| Compound | Symmetry | System | Functional | Remark | Result |
|---|---|---|---|---|---|
| ordered LiAl0.5Ga0.5Se2 | #7 | - | PET-OMat-S (machine-learned potential) | - | E_f -1.01 eV/atom |
| K3OBr | #127 | (100) surface, 10.9 Å film | HISS | - | theoretical Eg^dir 2.026 eV |
| Zr5C4N | #12 | Ge_C (site 2 of 2), 1 in 12 | LDA | doubtful: it includes the strain energy of another functional's geometry | substitution energy 2.41 eV |
| Ca3AsClBr2 | #123 | - | DD-RSH-CAM | - | theoretical maximum bandgap in the neighbourhood of the Fermi energy 3.308 eV; theoretical HOMO-LUMO gap 3.308 eV |